Simulation summary

When Sr2SO5 [C2] is calculated with LDA (remark: doubtful: it includes the strain energy of another functional's geometry), the mixing energy relative to SrS3 and SrO3 in the Aea2 structure is -297.1 meV per atom.